{"formula": "(100) silicon with a 2×1 dimer reconstruction and every dimer atom singly H-terminated", "case": "etch step (*Si)2SiBr2 + HBr(g) → (*Si)SiBr3 + *SiH (HBr breaking the Si-Si back bond; once the site has reacted with 1 HBr), cell area 1.18 nm²", "xc": "HSE06-D3(BJ)//r2SCAN+rVV10", "remark": "its k-points omit Γ, so the gap may be too wide", "theoretical gap of the thin slab with its surface states (before the step) [eV]": 2.16, "highest occupied level of the slab (before the step, relative to vacuum) [eV]": -5.67, "lowest unoccupied level of the slab (before the step, relative to vacuum) [eV]": -3.51, "theoretical gap of the thin slab with its surface states (at the transition state) [eV]": 1.83, "theoretical gap of the thin slab with its surface states (with the products adsorbed) [eV]": 2.24}
{"formula": "β-phase Si3N4 (0001) surface functionalized with NH2 at 6.0 groups/nm² and NH at 6.0 groups/nm²", "case": "etch step (*N)2SnF2 + HCl(g) → (*N)SnClF2 + *NH (HCl breaking the Sn-N back bond; once the site has reacted with 1 HF; Sn in place of the reacting Si atom; the site also has a dative bond to *NH2), cell area 1.50 nm²", "xc": "HSE06-D3(BJ)//r2SCAN+rVV10", "theoretical gap of the thin slab with its surface states (before the step) [eV]": 4.42, "highest occupied level of the slab (before the step, relative to vacuum) [eV]": -5.31, "lowest unoccupied level of the slab (before the step, relative to vacuum) [eV]": -0.89, "theoretical gap of the thin slab with its surface states (with the products adsorbed) [eV]": 3.29}
{"formula": "amorphous SiO2 surface with 1.4 free OH/nm²", "case": "etch step (*O)2SiF2 + H2O(g) → (*O)SiF2(OH) + *OH (H2O breaking the Si-O back bond; once the site has reacted with 1 HF), at the silicon atom that originally has 1.58 and 1.58 Å Si-F bonds and 1.59 and 1.60 Å Si-O bonds, losing the 1.60 Å bond, 1.45 nm² per cell", "xc": "HSE06-D3(BJ)//r2SCAN+rVV10", "remark": "one patch of a glass that a learned potential made; one site of one small amorphous model; the surface is metastable, as it has a lower form", "theoretical gap of the thin slab with its surface states (before the step) [eV]": 7.01, "highest occupied level of the slab (before the step, relative to vacuum) [eV]": -9.08, "lowest unoccupied level of the slab (before the step, relative to vacuum) [eV]": -2.07, "theoretical gap of the thin slab with its surface states (at the transition state) [eV]": 6.95, "theoretical gap of the thin slab with its surface states (with the products adsorbed) [eV]": 7.06}